Compound	Symmetry	Method	Remark	Result
CrOCl2	Immm, no. 71	r2SCAN+U+rVV10	the magnetic order is undecided	largest atomic moment 1.83 μB; magnetisation 0.33 T; size of the spin polarisation at Fermi level 100 %; lead of parallel spins over the best other order 1 meV per magnetic atom
LiSbClF5	P1	r2SCAN+rVV10	-	density-of-states mass of the electrons 0.99 mₑ; electron mass in the lightest direction 0.85 mₑ; electron mass in the heaviest direction 1.24 mₑ; electrons' distance to the next band at their edge 4.52 eV; density-of-states mass of the holes 9.33 mₑ; hole mass in the lightest direction 4.31 mₑ
Zn3(AsO4)2 (trizinc diarsenate)	P-3, no. 147	r²SCAN	-	computed least direct gap 3.04 eV
ScIrB4	Cmmm, no. 65	r²SCAN	-	volume 9.6 Å³/atom